DFT results

1. FePt2Ni in P4/mmm, Ir substituting for Ni, 1 in 8: optB88-vdW (remark: doubtful: it includes the strain energy of another functional's geometry) substitution energy 0.50 eV
2. V<sub>4</sub>NbZr in F-43m, manganese-for-vanadium substitution, 1/16 substitution: DFT-r2SCAN substitution energy -0.66 eV
3. CaWO4 in I41/a, Sc substituting for Ca, 1 in 8: DFT-HSE06 (remark: doubtful: it includes the strain energy of another functional's geometry) substitution energy 1.30 eV
4. ZnY<sub>8</sub>As<sub>3</sub>Te<sub>4</sub> in R-3m, silicon-for-arsenic substitution, 1/6 substitution: DFT-PBEsol substitution energy 1.59 eV
5. Ga2TeS, Cd substituting for Ga (next to 1 Ga and 3 Te) in a sheet, 1 in 18: DFT-PBEsol substitution energy 0.71 eV
6. AlSe in P63mc, Br substituting for Se (site 4 of 4), 1 in 24: DFT (LDA) (remark: doubtful: it includes the strain energy of another functional's geometry) substitution energy 0.73 eV
7. Hg2Zn3S4Se in Cm, Cl substituting for S (site 3 of 4), 1 in 20: DFT-PBEsol substitution energy 0.35 eV
8. InNb<sub>3</sub> in Pm-3n, iron-for-niobium substitution, 1/24 substitution: DFT-HSE06 substitution energy 0.08 eV
9. SnAg<sub>2</sub>Te<sub>3</sub> in Cc, arsenic-for-tellurium substitution (site 3 of 3), 1/18 substitution: DFT-r2SCAN substitution energy 0.99 eV
10. Tl<sub>2</sub>ScSbTe<sub>4</sub> in P2/m, cadmium-for-thallium substitution (site 1 of 2), 1/8 substitution: DFT-r2SCAN substitution energy 0.73 eV
11. NbIr in Pmma, Ti substituting for Ir (site 1 of 2), 1 in 12: DFT-r2SCAN substitution energy 1.26 eV
12. CuPt<sub>6</sub>Fe in P4/mmm, gallium-for-copper substitution, 1/4 substitution: SevenNet-0 (machine-learned potential) substitution energy -1.16 eV